First-principles data

According to r²SCAN on r²SCAN+rVV10 geometries, a (-201) slab in vacuum with 4 cation layers cleaved from bulk θ-Al₂O₃ (space group C2/m) (Miller indices referred to a 11.8 × 2.9 × 5.6 Å cell, clean surface) (remark: not checked against measurements) has an energy of the crystal that it was cut from relative to the bulk α (corundum, R-3c) phase of 54.6 meV per cation.